[harmonic transition-state theory on r2SCAN+rVV10//rev-vdW-DF2] surface reaction ZnI2_ads → ZnI_ads + I_ads on single-crystal Mo(110) (remark: the same calculation in rev-vdW-DF2 missed its lab check on barriers; the barrier may be far too high, as the path may not begin at the reactant's lowest pose; the path may not begin at the reactant's pose; no saddle, as the path falls straight to the products): log10 of the reaction probability per incident gas molecule at 300 °C = 0.0
[harmonic transition-state theory on rev-vdW-DF2] reaction H2* → 2 H* on Si-terminated tetragonal MoSi2(112) precovered with 16.9 F per nm², slab area 1.24 × 10⁻¹⁴ cm² per cell (remark: this method missed its lab check on clean surfaces' barriers; the barrier may be too high, as the path starts above the reactants' lowest state; the surface itself rearranges; the layer rearranges into a higher form than its reference, and a lower one may exist; may include a further rebuilding of the surface; the saddle is mainly another motion than the bond's breaking): log10(reaction probability per collision from the gas) at 300 °C, site blocking by the layer ignored = -12.5
[harmonic transition-state theory on optB88-vdW//rev-vdW-DF2] elementary step AlFI2* → AlI2* + F* at the Al/Rh-terminated (110) surface of RhAl (remark: the same calculation in rev-vdW-DF2 missed its lab check on barriers; only an estimate, as no saddle converged): log10 of the reaction probability per incident gas molecule at 300 °C = 0.0
[harmonic transition-state theory on RPBE//rev-vdW-DF2] reaction RuCp2* → Ru(cyclo[CCHCHCHCH])(Cp)* + H* on Ru(0001) precovered with 5.0 O per nm², slab area 1.59 × 10⁻¹⁴ cm² per cell (remark: any barrier to entering the layer is left out; may be too fast, as any rise to the separated fragments isn't counted): log10(reaction probability per collision from the gas) at 300 °C, site blocking by the layer ignored = -11.8
[harmonic transition-state theory on RPBE//rev-vdW-DF2] the reaction SiCl3I* → SiCl2I* + Cl* on Si-terminated C49-TiSi2(021) (axes a < c < b): log10 of the reaction probability per incident gas molecule at 300 °C = -14.5
[harmonic transition-state theory on RPBE//rev-vdW-DF2] reaction Rh(C2H4)2(Cp)* → Rh(cyclo[CCHCHCHCH])(C2H4)2* + H* on Rh(111) precovered with 12.7 H per nm², slab area 1.57 × 10⁻¹⁴ cm² per cell (remark: any barrier to entering the layer is left out; may be too fast, as any rise to the separated fragments isn't counted): log10(reaction probability per collision from the gas) at 300 °C, site blocking by the layer ignored = -12.3
[harmonic transition-state theory on optB88-vdW//rev-vdW-DF2] Al(CH3)2Cl(ads) → Al(CH3)2(ads) + Cl(ads) on θ-CuAl2(001) (Al termination, N precoverage 10.9 nm⁻²), slab area 1.46 × 10⁻¹⁴ cm² per cell (remark: the same calculation in rev-vdW-DF2 missed its lab check on clean surfaces' barriers; the surface itself rearranges; may include a further rebuilding of the surface; any barrier to entering the layer is left out): log10(reaction probability per collision from the gas) at 300 °C, site blocking by the layer ignored = 0.0
[harmonic transition-state theory on rev-vdW-DF2] the reaction Al(C2H5)3* → Al(C2H5)2* + C2H5* on Al-terminated RuAl(100) precovered with 14.9 Al per nm², 1.07 nm² cell (remark: this method missed its lab check on clean surfaces' barriers; the layer is metastable; no saddle, as the path falls straight to the products; may be too fast, as any rise to the separated fragments isn't counted): log10 of the reaction probability per incident gas molecule at 300 °C = 0.0
[harmonic transition-state theory on optB88-vdW//rev-vdW-DF2] the reaction H2O* → OH* + H* on Ir(111) precovered with 13.6 F per nm², 1.03 nm² cell (remark: the same calculation in rev-vdW-DF2 missed its lab check on clean surfaces' barriers; any barrier to entering the layer is left out): log10(reaction probability per collision from the gas) at 300 °C, site blocking by the layer ignored = -2.3
[harmonic transition-state theory on rev-vdW-DF2] Si3H8_ad → SiH3SiH2SiH2_ad + H_ad on IrSi (011) (Si-terminated, axes b < a < c) (remark: this method missed its lab check on barriers; it probably has a faster way to split; no saddle was found on the path): log10 of the reaction probability per incident gas molecule at 300 °C = 0.0
[harmonic transition-state theory on optB88-vdW//rev-vdW-DF2] the reaction AlH2(CH2CHCH2)* → AlH2* + CH2CHCH2* on Al/Ir-terminated IrAl(110) (remark: the same calculation in rev-vdW-DF2 missed its lab check on barriers; the barrier may be far too high, as the path may not begin at the reactant's lowest pose; an earlier saddle may be higher): log10 of the reaction probability per incident gas molecule at 300 °C = 0.0